Computed values

Q: What does r2SCAN give for the recoil ejection of S from the surface of single-layer MoS2 nanosheet (kick 50° from the outward normal at a random open azimuth to the S atom, which has 3 S-Mo bonds to the surface and is outermost, 1.40 nm² cell at 0 K)?
A: The mean length of its S-Mo bonds to the surface (before the kick) is 2.40 Å, the Bader charge of the kicked S (before the kick) is -0.57 e and the mean Bader charge of the Mo bonded to it (before the kick) is 1.13 e.